Q: What does r2SCAN give for a C interstitial defect (Cᵢ) in gold (Au) (Fm3̄m, No. 225) (under 1 bar each of CH4 and H2, if no compound forms) (remark: this method missed its lab check on heats of solution)?
A: The log10 of the solubility in C atoms per host atom (100 °C) is -65.2, the log10 of the solubility in C atoms per host atom (400 °C) is -33.7 and the log10 of the solubility in C atoms per host atom (800 °C) is -18.8.

Task: estimate the r2SCAN+rVV10 on rescaled r2SCAN geometries result for a C interstitial defect (Cᵢ) in rhodium silicide (RhSi) (Pnma, No. 62) (under 1 bar each of CH4 and H2, if no compound forms) (remark: not checked against measurements).
Answer: log10 of the solubility in C atoms per host atom (100 °C) -50.4, log10 of the solubility in C atoms per host atom (400 °C) -25.7 and log10 of the solubility in C atoms per host atom (800 °C) -13.9

Q: What does r2SCAN+rVV10 on rescaled r2SCAN geometries give for a C interstitial defect (Cᵢ) in RuTi (Pm3̄m, No. 221) (under 1 bar each of CH4 and H2, if no compound forms) (remark: not checked against measurements)?
A: The log10 of the solubility in C atoms per host atom (100 °C) is -26.4, the log10 of the solubility in C atoms per host atom (400 °C) is -12.2 and the log10 of the solubility in C atoms per host atom (800 °C) is -5.4.

Task: estimate the r2SCAN+rVV10 on rescaled r2SCAN geometries result for interstitial C in Mo3Al (Pm-3n) (under 1 bar each of CH4 and H2, if no compound forms) (remark: not checked against measurements).
Answer: log10 of the solubility in C atoms per host atom (100 °C) -40.4, log10 of the solubility in C atoms per host atom (400 °C) -19.8 and log10 of the solubility in C atoms per host atom (800 °C) -9.9